(SF3)(BF4) (space group Cmc21) by BSE on r2SCAN => linear dichroism of the S K edge 2.12 Mb, depth of the S K edge's first peak under the conduction band by the Bethe-Salpeter equation 7.9 eV